Simulation summary

reaction Mo(CH2CHCH2)Cp(CO)2* + H* → MoCp(CO)2* + CH3CHCH2* on Mo(110) by harmonic transition-state theory on RPBE//rev-vdW-DF2 (remark: only an estimate, as no saddle converged) -> log10 of the forward rate constant in site⁻¹ s⁻¹ at 200 °C and unit coverages -2.3, log10 of the forward rate constant in site⁻¹ s⁻¹ at 300 °C and unit coverages 0.6, log10 of the forward rate constant in site⁻¹ s⁻¹ at 400 °C and unit coverages 2.7, log10 kb (s⁻¹ per site, unit coverages) at 300 °C -8.4
CHNH2* dissociation to CHNH* + H* at the (111) surface of iridium by harmonic transition-state theory on RPBE//rev-vdW-DF2 -> log10 of the forward rate coefficient in s⁻¹ at 200 °C 2.8, log10 of the forward rate coefficient in s⁻¹ at 300 °C 4.7, log10 of the forward rate coefficient in s⁻¹ at 400 °C 6.0, log10 kb (s⁻¹ per site, unit coverages) at 300 °C 3.4
C2H2(a) → CHC(a) + H(a) on the Al-terminated (001) face of θ-CuAl2 by harmonic transition-state theory on RPBE//rev-vdW-DF2 -> log10 of the forward rate coefficient in s⁻¹ at 200 °C -2.0, log10 of the forward rate coefficient in s⁻¹ at 300 °C 0.8, log10 of the forward rate coefficient in s⁻¹ at 400 °C 2.7, log10 of the reaction probability per gas-surface collision at 300 °C -1.2
SiCl4* dissociation to SiCl3* + Cl* at the (211) surface of rhodium by harmonic transition-state theory on r2SCAN+rVV10//rev-vdW-DF2 (remark: the same calculation in rev-vdW-DF2 missed its lab check on barriers; the saddle is mainly another motion than the bond's breaking; the slab's lower magnetic state isn't used; further bonds break past the saddle) -> log10 of the forward rate coefficient in s⁻¹ at 200 °C 11.4, log10 of the forward rate coefficient in s⁻¹ at 300 °C 11.6, log10 of the forward rate coefficient in s⁻¹ at 400 °C 11.7, log10 kb (s⁻¹ per site, unit coverages) at 300 °C -9.9, log10 of the reaction probability per gas-surface collision at 300 °C 0.0